When Ca₂TiVO₆ [P2₁/c] is calculated with r2SCAN+U, the elastic constant C11 is 314 GPa, the elastic constant C12 is 141 GPa, the elastic constant C13 is 112 GPa, the elastic constant C22 is 318 GPa, the elastic constant C23 is 117 GPa and the elastic constant C33 is 339 GPa.

When inverse perovskite Sr₃SbN is calculated with r2SCAN+rVV10, the elastic constant C11 is 114 GPa, the elastic constant C12 is 21.0 GPa and the elastic constant C44 is 40.8 GPa.

We ran r2SCAN+rVV10 on C9H25NOPbSi2 [P-1] and found that its elastic constant C45 is -0.6 GPa, its elastic constant C46 is 0.7 GPa and its elastic constant C56 is -1.1 GPa.

When EuAu₅ [P6/mmm] is calculated with r2SCAN, the elastic constant C11 is 148 GPa, the elastic constant C12 is 80.5 GPa, the elastic constant C13 is 86.9 GPa, the elastic constant C33 is 179 GPa and the elastic constant C44 is 19.0 GPa.

When Na₃SrB₅O₁₀ [P1̄] is calculated with r2SCAN, the elastic constant C45 is 8.9 GPa, the elastic constant C46 is 9.7 GPa and the elastic constant C56 is 9.9 GPa.

We ran r2SCAN on V₂Rh₉Zn [P4/mmm] and found that its elastic constant C11 is 388 GPa, its elastic constant C12 is 194 GPa, its elastic constant C13 is 193 GPa, its elastic constant C33 is 370 GPa, its elastic constant C44 is 159 GPa and its elastic constant C66 is 183 GPa.

We ran r2SCAN on Hf₂Nb₂Ru [I4/mmm] and found that its elastic constant C11 is 276 GPa, its elastic constant C12 is 98.3 GPa, its elastic constant C13 is 114 GPa, its elastic constant C33 is 264 GPa, its elastic constant C44 is 49.5 GPa and its elastic constant C66 is 60.2 GPa.

When C₁₂H₁₂BN₈O₄PbRe [P1̄] is calculated with r2SCAN+rVV10, the elastic constant C45 is 1.0 GPa, the elastic constant C46 is 1.6 GPa and the elastic constant C56 is -1.3 GPa.

We ran r2SCAN on LaBS₃ [C2/m] and found that its elastic constant C44 is 35.1 GPa, its elastic constant C55 is 44.0 GPa, its elastic constant C66 is 4.0 GPa, its elastic constant C15 is 16.4 GPa, its elastic constant C25 is -0.4 GPa and its elastic constant C35 is 14.6 GPa.

When BaSm₂CoO₅ [Immm] is calculated with r2SCAN+U, the elastic constant C44 is 41.7 GPa, the elastic constant C55 is 85.7 GPa and the elastic constant C66 is 39.1 GPa.

When Sr₂Pt [Pnnm] is calculated with r2SCAN, the elastic constant C11 is 43.4 GPa, the elastic constant C12 is 20.5 GPa, the elastic constant C13 is 18.3 GPa, the elastic constant C22 is 42.0 GPa, the elastic constant C23 is 21.8 GPa and the elastic constant C33 is 44.5 GPa.

When La₃SbO₇ [Cmcm] is calculated with r2SCAN, the elastic constant C11 is 258 GPa, the elastic constant C12 is 96.3 GPa, the elastic constant C13 is 117 GPa, the elastic constant C22 is 177 GPa, the elastic constant C23 is 52.6 GPa and the elastic constant C33 is 238 GPa.

We ran r2SCAN on Ca₂Pd₃Si [R3̄m] and found that its elastic constant C11 is 174 GPa, its elastic constant C12 is 64.1 GPa, its elastic constant C13 is 67.5 GPa, its elastic constant C33 is 191 GPa, its elastic constant C44 is 24.4 GPa and its elastic constant C14 is 1.6 GPa.

We ran r2SCAN+rVV10 on IrPSeS₃ [C2/m] and found that its elastic constant C44 is 15.5 GPa, its elastic constant C55 is 3.0 GPa, its elastic constant C66 is 66.3 GPa, its elastic constant C15 is -1.3 GPa, its elastic constant C25 is 1.5 GPa and its elastic constant C35 is 0.3 GPa.

When Ba₂Ag₂Au [Amm2] is calculated with r2SCAN, the elastic constant C44 is 2.1 GPa, the elastic constant C55 is 4.5 GPa and the elastic constant C66 is 21.9 GPa.

We ran r2SCAN on Mn₂NiAuN [P4/mmm] and found that its elastic constant C11 is 257 GPa, its elastic constant C12 is 77.1 GPa, its elastic constant C13 is 114 GPa, its elastic constant C33 is 306 GPa, its elastic constant C44 is 72.4 GPa and its elastic constant C66 is 58.4 GPa.

We ran r2SCAN on Cs₂Al₂Si₃O₁₀ [Fdd2] and found that its elastic constant C44 is 20.9 GPa, its elastic constant C55 is 18.3 GPa and its elastic constant C66 is 41.5 GPa.

We ran r2SCAN+rVV10 on In₄SnSe₇ [Pc] and found that its elastic constant C11 is 56.2 GPa, its elastic constant C12 is 16.5 GPa, its elastic constant C13 is 11.8 GPa, its elastic constant C22 is 41.6 GPa, its elastic constant C23 is 11.9 GPa and its elastic constant C33 is 43.8 GPa.

When Ca₂PtAu [Amm2] is calculated with r2SCAN, the elastic constant C11 is 95.5 GPa, the elastic constant C12 is 48.2 GPa, the elastic constant C13 is 55.8 GPa, the elastic constant C22 is 76.6 GPa, the elastic constant C23 is 37.0 GPa and the elastic constant C33 is 111 GPa.

We ran r2SCAN on CaCF [C2/m] and found that its elastic constant C46 is 16.6 GPa.

When Y₂PtCuAl₄ [Amm2] is calculated with r2SCAN, the elastic constant C11 is 163 GPa, the elastic constant C12 is 95.8 GPa, the elastic constant C13 is 37.7 GPa, the elastic constant C22 is 197 GPa, the elastic constant C23 is 69.0 GPa and the elastic constant C33 is 155 GPa.

When Tutton salt Rb₂Zn(SeO₄)₂·6H₂O is calculated with r2SCAN, the elastic constant C46 is 0.2 GPa.

We ran r2SCAN on YAg₂Al₂ [I4/mmm] and found that its elastic constant C11 is 117 GPa, its elastic constant C12 is 62.2 GPa, its elastic constant C13 is 77.5 GPa, its elastic constant C33 is 123 GPa, its elastic constant C44 is 39.6 GPa and its elastic constant C66 is 34.2 GPa.

We ran r2SCAN on Mg₄PtSn [C2/c] and found that its elastic constant C11 is 86.0 GPa, its elastic constant C12 is 18.5 GPa, its elastic constant C13 is 39.6 GPa, its elastic constant C22 is 50.3 GPa, its elastic constant C23 is 27.7 GPa and its elastic constant C33 is 95.7 GPa.

When La₂Ru₂Al₂C [C2/m] is calculated with r2SCAN, the elastic constant C11 is 86.3 GPa, the elastic constant C12 is 68.7 GPa, the elastic constant C13 is 42.2 GPa, the elastic constant C22 is 160 GPa, the elastic constant C23 is 64.9 GPa and the elastic constant C33 is 156 GPa.

We ran r2SCAN on Sr₄AgAu₃ [Pmm2] and found that its elastic constant C44 is 22.6 GPa, its elastic constant C55 is 17.6 GPa and its elastic constant C66 is 21.0 GPa.

We ran r2SCAN on Zr₄Co₂In₄Sn [P2/m] and found that its elastic constant C11 is 181 GPa, its elastic constant C12 is 57.2 GPa, its elastic constant C13 is 61.8 GPa, its elastic constant C22 is 173 GPa, its elastic constant C23 is 70.3 GPa and its elastic constant C33 is 177 GPa.

We ran r2SCAN on RbH3P2O6 [P-1] and found that its elastic constant C44 is 6.3 GPa, its elastic constant C55 is 12.1 GPa, its elastic constant C66 is 13.5 GPa, its elastic constant C14 is 1.2 GPa, its elastic constant C15 is -5.6 GPa and its elastic constant C16 is -3.0 GPa.

We ran r2SCAN on Y(SeO₃)F [P2₁/c] and found that its elastic constant C11 is 212 GPa, its elastic constant C12 is 34.6 GPa, its elastic constant C13 is 32.3 GPa, its elastic constant C22 is 123 GPa, its elastic constant C23 is 32.9 GPa and its elastic constant C33 is 132 GPa.

When Ba4Sr4Mg [I4/m] is calculated with r2SCAN, the elastic constant C11 is 14.6 GPa, the elastic constant C12 is 8.5 GPa, the elastic constant C13 is 7.8 GPa, the elastic constant C33 is 16.2 GPa, the elastic constant C44 is 6.3 GPa and the elastic constant C66 is 7.8 GPa.

We ran r2SCAN on IrAsSe [P2₁3] and found that its elastic constant C11 is 360 GPa, its elastic constant C12 is 71.3 GPa and its elastic constant C44 is 92.7 GPa.

When FeSn₂ [Fddd] is calculated with r2SCAN, the elastic constant C11 is 116 GPa, the elastic constant C12 is 44.2 GPa, the elastic constant C13 is 60.4 GPa, the elastic constant C22 is 120 GPa, the elastic constant C23 is 65.7 GPa and the elastic constant C33 is 122 GPa.